Calculated properties

When orthorhombic AlScSe2Te (No. 44) is calculated with HSE06, the formation energy referenced to the Immm phases of Sc2Se2Te and Al2Se2Te is 33.94 meV/atom.